First-principles data

## reaction CNH2* → CNH* + H* on β-Mo2N(001)
non-spin-polarized r2SCAN+rVV10//rev-vdW-DF2 in VASP results
remark: the same calculation in rev-vdW-DF2 missed its lab check; these minima needn't be the lowest
forward barrier from the local minimum just before the transition state: 1.358 eV
reverse barrier from the local minimum just after the transition state: 1.162 eV

## H-transfer step from adsorbed SiH2F to the Mo(321) surface, SiH2F* → SiHF* + H*
non-spin-polarized r2SCAN+rVV10//rev-vdW-DF2 in VASP results
remark: the same calculation in rev-vdW-DF2 missed its lab check; these minima needn't be the lowest
forward barrier from the local minimum just before the transition state: 0.070 eV
reverse barrier from the local minimum just after the transition state: 0.454 eV

## dissociation step *CCHOH → *CHC + *OH on the (0001) facet of Ru
non-spin-polarized r2SCAN+rVV10//rev-vdW-DF2 results
remark: the same calculation in rev-vdW-DF2 missed its lab check; these minima needn't be the lowest
forward barrier from the local minimum just before the transition state: 0.634 eV
reverse barrier from the local minimum just after the transition state: 1.329 eV

## CH3CH(CH3)O* → CH3C(CH3)O* + H* step on an Al3Ti(110) slab
non-spin-polarized r2SCAN+rVV10//rev-vdW-DF2 results
remark: the same calculation in rev-vdW-DF2 missed its lab check; these minima needn't be the lowest
forward barrier from the local minimum just before the transition state: 1.715 eV
reverse barrier from the local minimum just after the transition state: 0.457 eV

## reaction Al(EtCp)(CH3)* → Al(CH3)* + (EtCp)* on NiAl(110)
non-spin-polarized r2SCAN+rVV10//rev-vdW-DF2 results
remark: the same calculation in rev-vdW-DF2 missed its lab check; these minima needn't be the lowest
forward barrier from the local minimum just before the transition state: 0.278 eV
reverse barrier from the local minimum just after the transition state: 0.337 eV

## CH2NH* → CH2N* + H* step on an IrSi(011) slab
non-spin-polarized r2SCAN+rVV10//rev-vdW-DF2 results
remark: the same calculation in rev-vdW-DF2 missed its lab check; these minima needn't be the lowest
forward barrier from the local minimum just before the transition state: 0.883 eV
reverse barrier from the local minimum just after the transition state: 0.745 eV

## reaction CCCC* → CCC* + C* on PtSi(011)
non-spin-polarized r2SCAN+rVV10//rev-vdW-DF2 in VASP results
remark: the same calculation in rev-vdW-DF2 missed its lab check; these minima needn't be the lowest
forward barrier from the local minimum just before the transition state: 3.145 eV
reverse barrier from the local minimum just after the transition state: 0.682 eV

## dissociation step *CH2OH → *CH2 + *OH on the (111) facet of Rh
non-spin-polarized r2SCAN+rVV10//rev-vdW-DF2 in VASP results
remark: the same calculation in rev-vdW-DF2 missed its lab check; these minima needn't be the lowest
forward barrier from the local minimum just before the transition state: 0.934 eV
reverse barrier from the local minimum just after the transition state: 1.265 eV

## CHCHCCC* → CHCHC* + C2* on NiSi(111)
non-spin-polarized r2SCAN+rVV10//rev-vdW-DF2 in VASP results
remark: the same calculation in rev-vdW-DF2 missed its lab check; these minima needn't be the lowest
forward barrier from the local minimum just before the transition state: 0.848 eV
reverse barrier from the local minimum just after the transition state: 1.311 eV

## CH2NH2* → CHNH2* + H* step on a RhAl(110) slab
non-spin-polarized r2SCAN+rVV10//rev-vdW-DF2 in VASP results
remark: the same calculation in rev-vdW-DF2 missed its lab check; these minima needn't be the lowest
forward barrier from the local minimum just before the transition state: 0.565 eV
reverse barrier from the local minimum just after the transition state: 0.425 eV

## reaction CH3CHC* → CH2CHC* + H* on hexagonal MoSi2(10-11)
non-spin-polarized r2SCAN+rVV10//rev-vdW-DF2 in VASP results
remark: the same calculation in rev-vdW-DF2 missed its lab check; these minima needn't be the lowest
forward barrier from the local minimum just before the transition state: 1.439 eV
reverse barrier from the local minimum just after the transition state: 0.801 eV

## conversion of the ring species cyclo[CH2CH2CH2CHCH]* to cyclo[CH2CH2CHCHCH]* with release of H* onto Cu(111)
non-spin-polarized r2SCAN+rVV10//rev-vdW-DF2 in VASP results
remark: the same calculation in rev-vdW-DF2 missed its lab check; these minima needn't be the lowest
forward barrier from the local minimum just before the transition state: 1.094 eV
reverse barrier from the local minimum just after the transition state: 0.400 eV

## CH3CHCH2* → CH2CHCH2* + H* step on a CoSi2(110) slab
non-spin-polarized r2SCAN+rVV10//rev-vdW-DF2 in VASP results
remark: the same calculation in rev-vdW-DF2 missed its lab check; these minima needn't be the lowest
forward barrier from the local minimum just before the transition state: 0.114 eV
reverse barrier from the local minimum just after the transition state: 0.221 eV

## reaction Al(Me-amd)(CH3)2* → Al(Me-amd)(CH3)* + CH3* on CoAl(110), Me-amd: N,N'-dimethylacetamidinate
non-spin-polarized r2SCAN+rVV10//rev-vdW-DF2 results
remark: the same calculation in rev-vdW-DF2 missed its lab check; these minima needn't be the lowest
forward barrier from the local minimum just before the transition state: 0.388 eV
reverse barrier from the local minimum just after the transition state: 0.650 eV

## reaction chd* → cyclo[CH2CHCHCHCHCH]* + H* on TiN(100), chd: 1,3-cyclohexadiene
non-spin-polarized r2SCAN+rVV10//rev-vdW-DF2 results
remark: the same calculation in rev-vdW-DF2 missed its lab check; these minima needn't be the lowest
forward barrier from the local minimum just before the transition state: 1.039 eV
reverse barrier from the local minimum just after the transition state: 0.346 eV

## Al(C2H5)2F* → Al(C2H5)F* + C2H5* on RuAl(100)
non-spin-polarized r2SCAN+rVV10//rev-vdW-DF2 in VASP results
remark: the same calculation in rev-vdW-DF2 missed its lab check; these minima needn't be the lowest
forward barrier from the local minimum just before the transition state: 1.167 eV
reverse barrier from the local minimum just after the transition state: 0.059 eV

## the reaction OH* → H* + O* on NbSi2(10-12)
non-spin-polarized r2SCAN+rVV10//rev-vdW-DF2 results
remark: the same calculation in rev-vdW-DF2 missed its lab check; these minima needn't be the lowest
forward barrier from the local minimum just before the transition state: 0.934 eV
reverse barrier from the local minimum just after the transition state: 0.939 eV

## reaction PF* → F* + P* on CoSi(100)
non-spin-polarized r2SCAN+rVV10//rev-vdW-DF2 in VASP results
remark: the same calculation in rev-vdW-DF2 missed its lab check; these minima needn't be the lowest
forward barrier from the local minimum just before the transition state: 0.145 eV
reverse barrier from the local minimum just after the transition state: 1.465 eV

## SiH3N(CH3)2* → N(CH3)2* + SiH3* on ScSi(010)
non-spin-polarized r2SCAN+rVV10//rev-vdW-DF2 in VASP results
remark: the same calculation in rev-vdW-DF2 missed its lab check; these minima needn't be the lowest
forward barrier from the local minimum just before the transition state: 0.215 eV
reverse barrier from the local minimum just after the transition state: 0.406 eV

## reaction CH3CNCH3* → CH3NCCH2* + H* on MnP-type RhSi(011)
non-spin-polarized r2SCAN+rVV10//rev-vdW-DF2 in VASP results
remark: the same calculation in rev-vdW-DF2 missed its lab check; these minima needn't be the lowest
forward barrier from the local minimum just before the transition state: 1.280 eV
reverse barrier from the local minimum just after the transition state: 0.945 eV

## the reaction Sc(CH3CH(CH2)CH3)I2* → Sc(CH3C(CH2)CH3)I2* + H* on Al3Sc(111)
non-spin-polarized r2SCAN+rVV10//rev-vdW-DF2 results
remark: the same calculation in rev-vdW-DF2 missed its lab check; these minima needn't be the lowest
forward barrier from the local minimum just before the transition state: 0.415 eV
reverse barrier from the local minimum just after the transition state: 0.403 eV

## SiH3I* → SiH2I* + H* step on a ZrSi2(021) slab
non-spin-polarized r2SCAN+rVV10//rev-vdW-DF2 in VASP results
remark: the same calculation in rev-vdW-DF2 missed its lab check; these minima needn't be the lowest
forward barrier from the local minimum just before the transition state: 0.182 eV
reverse barrier from the local minimum just after the transition state: 0.936 eV

## the reaction Me-amd* → CH3NC(CH3)NCH2* + H* on IrAl(110), Me-amd: N,N'-dimethylacetamidinate
non-spin-polarized r2SCAN+rVV10//rev-vdW-DF2 results
remark: the same calculation in rev-vdW-DF2 missed its lab check; these minima needn't be the lowest
forward barrier from the local minimum just before the transition state: 0.515 eV
reverse barrier from the local minimum just after the transition state: 0.729 eV

## H-transfer step from adsorbed CH2NH2 to the W(110) surface, CH2NH2* → CH2NH* + H*
non-spin-polarized r2SCAN+rVV10//rev-vdW-DF2 in VASP results
remark: the same calculation in rev-vdW-DF2 missed its lab check; these minima needn't be the lowest
forward barrier from the local minimum just before the transition state: 0.937 eV
reverse barrier from the local minimum just after the transition state: 1.730 eV

## reaction CH4* → CH3* + H* on CsCl-type RuSi(110)
non-spin-polarized r2SCAN+rVV10//rev-vdW-DF2 results
remark: the same calculation in rev-vdW-DF2 missed its lab check; these minima needn't be the lowest
forward barrier from the local minimum just before the transition state: 1.008 eV
reverse barrier from the local minimum just after the transition state: 0.117 eV

## reaction NiCl* → Ni* + Cl* on δ-Ni2Si(100)
non-spin-polarized r2SCAN+rVV10//rev-vdW-DF2 in VASP results
remark: the same calculation in rev-vdW-DF2 missed its lab check; these minima needn't be the lowest
forward barrier from the local minimum just before the transition state: 0.335 eV
reverse barrier from the local minimum just after the transition state: 0.016 eV

## reaction HCN* → CN* + H* on tetragonal WSi2(112)
non-spin-polarized r2SCAN+rVV10//rev-vdW-DF2 results
remark: the same calculation in rev-vdW-DF2 missed its lab check; these minima needn't be the lowest
forward barrier from the local minimum just before the transition state: 0.795 eV
reverse barrier from the local minimum just after the transition state: 1.218 eV